Ta2W2Ti (I4mm); HSE12s; electronic DOS in a window of about ±0.2 eV centered on the Fermi energy: 1.083 states/eV per atom